First-principles data

DFT-r2SCAN predicts that InP (F-43m) with S on 3.7% of the P sites (7.3×10²⁰ cm⁻³) (periodic array of neutral dopants, at the undoped r2SCAN+rVV10 lattice) (remark: the same calculation in HSE06 missed its lab check) has a relative shift in the optical (conductivity) effective mass caused by the spin–orbit interaction (undoped host, rigid-band model, matched electron concentration) of 1 %.
rev-vdW-DF2//r²SCAN+rVV10 gives the reaction MoCl5 → MoCl4* + Cl* (dissociative adsorption) on bare α-Al2O3(0001) (1.37 nm² cell) (remark: not checked against measurements) an adsorption energy prior to reaction, negative for binding of -2.90 eV and a product energy referenced to the separated reactants, at the energetically preferred site found of -3.34 eV.